DFT results

Q: What does HSEsol give for tetragonal Mn-Pd-Bi compound MnPd6Bi [P4/mmm]?
A: The mean density of states in a window of roughly ±0.4 eV centred on E_F is 0.428 states/eV per atom, the degree of spin polarisation around E_F is -8.87 % and the max. atomic spin moment m_s is 4.485 μ_B.

Task: estimate the DFT-r2SCAN result for a neutral Ta interstitial in TaRu3B [Pm-3m] (40-atom cell, from the pure elements) (remark: doubtful).
Answer: E_f 4.9 eV